Compound & System & Theory & Remark & Quadrupole coupling C_Q of ¹⁷O [MHz] \\
\hline
amorphous InGaZnO4 (cooled at 3 K/ps) & O atom (bonded to 2 In and 2 Zn; 3.62 Å from the defect) at interstitial H (charge -1; as H on metal; nearest metals Ga at 1.6 Å, Zn at 2.0 Å, Ga at 2.7 Å, Ga at 2.8 Å and Zn at 3.0 Å) & HSE06 on r2SCAN geometries & such values missed their lab check; a learned potential made the glass; usually not the lowest form at this charge & -2.41 \\